PBEsol run on zinc-blende HgSe (space group F-43m), +1.2% shear strain between [110] and [001] finished: elastic strain energy = 0.272 meV/atom, shear stress = 0.260 GPa
SevenNet-l3i5 (machine-learned potential) run on ordered CuIn₀.₂₅Ga₀.₂₅Al₀.₅S₂ (space group Amm2), uniaxial strain ∥ [100]: -2% finished: elastic strain energy = 2.108 meV/atom, uniaxial stress (+ tensile, − compressive) = -1.716 GPa
MACE-MPA-0 (machine-learned potential) run on IrPdNi₄Ge₄Si₂ (space group I4mm), +2.4% biaxial (100) strain at constant perpendicular cell length finished: elastic strain energy = 13.04 meV/atom, mean biaxial stress (tension positive) = 5.719 GPa
PBEsol run on Y₄Ir₃Au (space group P4/mmm), uniaxial strain ∥ [100]: +1% finished: elastic strain energy = 0.585 meV/atom, uniaxial stress (+ tensile, − compressive) = 0.565 GPa